{"compound": "B₂Mg₂Rh₅V", "space_group": "No. 127", "system": "Ti substituting for vanadium, site fraction 1/4", "method": "r2SCAN+rVV10", "remark": "doubtful", "net spin moment of the cell [μB]": 1.257}
{"compound": "NbSe2Cl2", "space_group": "P-1", "system": "Ti substituting for Nb, 1 in 6", "method": "rVV10", "net spin moment of the cell [μB]": 1, "largest spin moment on one atom [μB]": 0.421}